DFT results

With GGA-PBEsol, we obtain for a 2D slab of SnGeO4 (ε = +1.6% along the shortest lattice translation, zero transverse strain) a calculated energy band gap of 2.80 eV.